formula	space group	functional	electronic density of states near the Fermi level (within about 0.4 eV) [states/eV per atom]	ΔE_mix vs. R-3m AgInSe2 and R-3m AgGaSe2 [meV per atom]
Ag3InGa2Se6	C2/m, monoclinic	r²SCAN	0.282	6.606